reaction Cu(P(CH3)3)(Cp)* → Cu(P(CH3)3)* + (Cp)* on Al-terminated θ-CuAl2(001) precovered with 3.3 (Cp) per nm², slab cell with a surface area of 1.83 nm² / harmonic transition-state theory on rev-vdW-DF2 (remark: this method missed its lab check on clean surfaces' barriers; the barrier may be far too high, as the path may not begin at the reactant's lowest pose; the surface itself rearranges; the layer rearranges into a higher form than its reference, and a lower one may exist; the search may have missed a lower arrangement of the layer; any barrier to entering the layer is left out; may be too fast, as any rise to the separated fragments isn't counted) / log10(reaction probability per collision from the gas) at 300 °C, site blocking by the layer ignored -5.2
I loss from MoI4* to give MoI3* and I* on the Si-terminated (112) facet of tetragonal-phase MoSi2 already carrying 8.1 Cl adatoms per nm², slab cell with a surface area of 1.24 nm² / harmonic transition-state theory on rev-vdW-DF2 (remark: this method missed its lab check on clean surfaces' barriers; the layer has a lower arrangement that the search missed; the surface itself rearranges; the layer rearranges into a higher form than its reference, and a lower one may exist; may include a further rebuilding of the surface; no saddle, and the path may rise further; may be too fast, as any rise to the separated fragments isn't counted) / log10(reaction probability per collision from the gas) at 300 °C, site blocking by the layer ignored -17.7
the reaction N2H4* → NH2NH* + H* on Mo(110) precovered with 1.1 PhMe per nm², 1.75 nm² cell / harmonic transition-state theory on RPBE//rev-vdW-DF2 (remark: any barrier to entering the layer is left out) / log10(reaction probability per collision from the gas) at 300 °C, site blocking by the layer ignored -2.5
surface reaction CH3CH2I_ads → C2H5_ads + I_ads on Ir(111) with 2.9 × 10¹⁴ cm⁻² of preadsorbed PF3, slab cell with a surface area of 1.03 nm² / harmonic transition-state theory on RPBE//rev-vdW-DF2 (remark: any barrier to entering the layer is left out) / log10(reaction probability per collision from the gas) at 300 °C, site blocking by the layer ignored -10.5
reaction Ru(cod)(CO)3* → Ru(cyclo[CCH2CH2CHCHCH2CH2CH])(CO)3* + H* on Ru(0001) precovered with 7.5 CO per nm², 1.59 nm² cell, cod: 1,5-cyclooctadiene / harmonic transition-state theory on RPBE//rev-vdW-DF2 (remark: may be too fast, as any rise to the separated fragments isn't counted) / log10(reaction probability per collision from the gas) at 300 °C, site blocking by the layer ignored -23.2
the reaction Ni(CH2CHCH2)(Cp)* → Ni(CH2CHCH2)* + (Cp)* on Ni/Si-terminated NiSi(111) precovered with 2.6 H per nm², 1.16 nm² cell / harmonic transition-state theory on optB88-vdW//rev-vdW-DF2 (remark: the same calculation in rev-vdW-DF2 missed its lab check on clean surfaces' barriers; the barrier may be too high, as the path starts above the reactants' lowest state; the layer rearranges into a higher form than its reference, and a lower one may exist; DFT didn't follow the whole path; may be too fast, as any rise to the separated fragments isn't counted) / log10(reaction probability per collision from the gas) at 300 °C, site blocking by the layer ignored 0.0
cleavage of SiH3N(CH3)2* into SiH2N(CH3)2* + H* on a NiSi2(111) slab terminated by Si and pre-covered by 3.5 N(CH3)2 per nm², slab cell with a surface area of 1.15 nm² / harmonic transition-state theory on RPBE//rev-vdW-DF2 (remark: may be too fast, as any rise to the separated fragments isn't counted) / log10(reaction probability per collision from the gas) at 300 °C, site blocking by the layer ignored -21.1
reaction Rh(C2H4)2(Cp)* → Rh(C2H4)2* + (Cp)* on Rh(111) precovered with 10.2 O per nm², slab cell with a surface area of 1.57 nm² / harmonic transition-state theory on RPBE//rev-vdW-DF2 (remark: the barrier may be too high, as the path starts above the reactants' lowest state; DFT didn't follow the whole path; may be too fast, as any rise to the separated fragments isn't counted) / log10(reaction probability per collision from the gas) at 300 °C, site blocking by the layer ignored -23.3